Simulation summary

According to r2SCAN+U, Cs2MnO3 in C2/m has a density of 4.59 g/cm³.